r2SCAN gives a Ga atom (bonded to 4 O; 3.80 Å from the defect) at interstitial H (charge +1; as a hydroxyl; nearest metals Ga at 2.5 Å, Ga at 2.7 Å, Ga at 2.7 Å, In at 2.7 Å and Ga at 3.3 Å) in amorphous In-Ga oxide (In:Ga = 1:2) (remark: such values missed their lab check; a learned potential made the glass) a quadrupole coupling C_Q of ⁷¹Ga of 10.3 MHz and a field-gradient asymmetry η of 0.75. LAK on r²SCAN geometries gives a Ga atom (bonded to 5 O; 3.21 Å from the defect) at an O vacancy (charge +2; the missing O was bonded to 3 Ga; nearest metals Ga at 1.8 Å, Ga at 2.0 Å, Ga at 2.3 Å, Ga at 2.5 Å and Ga at 3.2 Å) in amorphous In-Ga mixed oxide with a molar In-to-Ga ratio of 1:5 (remark: such values missed their lab check; a learned potential made the glass; includes a lasting rearrangement of the glass) a quadrupole coupling C_Q of ⁷¹Ga of 27.2 MHz. HSE06 on r²SCAN geometries gives a Ga atom (bonded to 4 O; 3.56 Å from the defect) at an O vacancy with one H 2.5 Å away (charge +1; as H on metal; the missing O was bonded to 3 Ga; the metals nearest to the vacant site are Ga at 1.8 Å, Ga at 2.2 Å, Ga at 2.3 Å, Zn at 2.8 Å and Ga at 3.1 Å) in a-In–Ga–Zn–O with cation ratio In:Ga:Zn = 1:4:1 (remark: such values missed their lab check; a learned potential made the glass; the sign means little, as η is near 1) a quadrupole coupling C_Q of ⁷¹Ga of -14.9 MHz. LAK on r²SCAN geometries gives a Ga atom (bonded to 4 O and 1 H; to 4 O without the defect; 1.76 Å from the defect) at an O vacancy with one H 2.8 Å away (charge -1; as H on metal; the missing O was bonded to 2 Ga and 1 Zn; the metals nearest to the vacant site are Ga at 1.5 Å, Ga at 1.5 Å, Zn at 2.6 Å, Ga at 3.5 Å and Zn at 3.5 Å) in amorphous Ga-Zn mixed oxide with a molar Ga-to-Zn ratio of 2:1 (remark: such values missed their lab check; a learned potential made the glass; metals trap two of the electrons) a quadrupole coupling C_Q of ⁷¹Ga of 17.3 MHz. r2SCAN predicts that a Ga atom (bonded to 4 O; 3.60 Å from the defect) at interstitial H (charge -1; as H on metal; nearest metals Ga at 1.5 Å, Ga at 2.6 Å, Ga at 2.6 Å, Ga at 2.7 Å and Ga at 3.4 Å) in glassy Ga<sub>2</sub>O<sub>3</sub> (remark: such values missed their lab check; a learned potential made the glass; usually not the lowest form at this charge) has a quadrupole coupling C_Q of ⁷¹Ga of 11.1 MHz and a field-gradient asymmetry η of 0.36. LAK on r²SCAN geometries gives a Ga atom (bonded to 4 O; 3.77 Å from the defect) at an O vacancy (charge 0; the missing O was bonded to 1 Ga and 2 Zn; nearest metals Ga at 1.5 Å, Zn at 1.6 Å, Zn at 1.7 Å, Zn at 3.5 Å and Zn at 3.6 Å) in amorphous Ga-Zn mixed oxide with a molar Ga-to-Zn ratio of 1:1 (remark: such values missed their lab check; a learned potential made the glass) a quadrupole coupling C_Q of ⁷¹Ga of -14.0 MHz. LAK on r²SCAN geometries gives a Ga atom (bonded to 4 O; 2.80 Å from the defect) at an O vacancy (charge 0; the missing O was bonded to 3 Ga; nearest metals Ga at 1.4 Å, Ga at 1.6 Å, Ga at 2.0 Å, Ga at 2.8 Å and Zn at 3.1 Å) in amorphous Ga-Zn mixed oxide with a molar Ga-to-Zn ratio of 5:1 (remark: such values missed their lab check; a learned potential made the glass) a quadrupole coupling C_Q of ⁷¹Ga of -25.1 MHz. LAK on r²SCAN geometries gives a Ga atom (bonded to 4 O; 2.52 Å from the defect) at an O vacancy (charge +2; the missing O was bonded to 1 In and 2 Ga; nearest metals In at 2.0 Å, Ga at 2.3 Å, Ga at 2.5 Å, Ga at 3.5 Å and Ga at 3.7 Å) in a-In–Ga–Zn–O with cation ratio In:Ga:Zn = 2:3:1 (remark: such values missed their lab check; a learned potential made the glass; includes a lasting rearrangement of the glass) a quadrupole coupling C_Q of ⁷¹Ga of 21.4 MHz.